First-principles data

We ran DFT-r2SCAN on Nb4Al4Si2C9 (P-3m1) and found that its mean atomic volume is 11 Å3/atom.